First-principles data

a dangling bond on a twofold-coordinated N atom (two Si neighbors) close to the SiO₂/Si₃N₄ interface (6.6 Å into the amorphous Si3N4 from interface 2) was studied in HISS (remark: one site in one model; the same calculation in HSE06 missed its lab check), where its ε(+1/0) − E_VBM, a-Si₃N₄ equals 1.41 eV and its ε(0/-1) − E_VBM, a-Si₃N₄ equals 1.98 eV.